Simulation summary

formula & space group & method & compression modulus [GPa] \\
\hline
ordered Ba0.5Sr0.5AgGa3 & Amm2 & HSE06 & 51 \\
Mg4RhNi & I422 & PBEsol & 68 \\